Computed values

Within EAM (force field), Ti5MoCo4 in P4/mmm (-1.5% (110) biaxial strain) is found to have a lowest optical phonon at the zone centre (negative if imaginary) of 73.27 cm⁻¹.
Within rVV10, HfSe2Br2 in P-1 is found to have a theoretical band gap of 1.30 eV.
Y2CuSn in P4/mmm was studied in r2SCAN, where its resistivity times mean free path, ρλ (in the basal plane) equals 14.98 10⁻¹⁶ Ω m² and its resistivity times mean free path, ρλ (along c) equals 16.69 10⁻¹⁶ Ω m².
Mg3Hg2ZnTe6 in P3m1 was studied in PET-MAD-S 1.6 (machine-learned potential), where its volume equals 33.5 Å³/atom.
Within r2SCAN, ScHfCu2 in I4/mmm is found to have a density of 8.661 g/cm³, a mean distance to the nearest neighbour of 2.795 Å, a lattice constant a of 4.563 Å, a lattice constant c of 6.455 Å and a mean distance from the Cu site to its 14 nearest neighbours of 2.980 Å.
wurtzite CdS in P63mc (+0.5% uniaxial strain along [1-100]) was studied in r2SCAN, where its mean transverse strain equals -0.185 %.
Within MS-B86bl, C49 ZrSi2 (uniaxially strained by +3% along [100], zero transverse strain) is found to have a density of states within about 0.2 eV of the Fermi level of 0.266 states/eV per atom, an energy relative to the unstrained cell of 10.72 meV/atom and a uniaxial stress, positive in tension of 6.703 GPa.
Within PBEsol, Rb2PdF6 in P-3m1 (at 5 GPa) (remark: without LO-TO splitting) is found to have a highest zone-center phonon frequency of 601 cm-1.